Q: What does r2SCAN+rVV10 give for the reaction Mg-O + H2O → Mg-OH + H-O of one molecule with one Mg-O bond in CaMgSi2O6 glass (at one 1.91 Å bond picked as typical, with the attacked Mg bonded to 4 O, and the leaving O to 1 Si, 1 Mg and 1 Ca at angles of 98° and 142° to the bond, in the product) (remark: a learned potential made the glass; other bonds change too; the attacked bond doesn't fully break)?
A: The atoms-in-molecules (AIM) charge on the Mg undergoing attack is 1.68 e, the Bader charge on the leaving O atom is -1.53 e, the Bader charge of the oxygen from the molecule is -1.43 e and the net atomic charge of the transferred H from Bader analysis is 0.68 e.

Task: estimate the DFT-r2SCAN result for 3C-SiC (F-43m) with As on 0.926% of the C sites (4.5×10²⁰ cm⁻³) (periodic array of neutral dopants, at the undoped r2SCAN lattice, no spin-orbit coupling) (remark: not checked against measurements).
Answer: energy shift on doping of the lowest component of the split conduction band minimum -0.135 eV, lowest-sublevel spectral weight of the split conduction band minimum (CBM) 33 %, doping-induced shift of the second-lowest level of the split conduction band edge 0.006 eV and Bloch spectral weight of the next-to-lowest level of the split CB edge 67 %